Computed values

r²SCAN with half a core hole predicts that an O atom (neighbours Ga at 1.85 Å (which has 4 O), Ga at 1.90 Å (4 O), Ga at 1.98 Å (5 O)) in a-InGaZnO4 (cooling rate 270 K/ps) (defect-free quenched configuration #6, spectral broadening 1 eV, measured ZnO peak used as the energy calibration standard) (remark: not checked against measurements; a learned potential made the glass) has an O K-edge absorption cross section at the 1st of 4 peaks of 1.01 Mb, a σ_peak (O K-edge, 2nd of 4 peaks) of 1.26 Mb, an O K-edge XANES intensity at the top of peak 3 of 4 (as a cross section) of 1.12 Mb and a maximum cross-section of the 4th of 4 peaks in the O K-edge absorption spectrum of 0.46 Mb.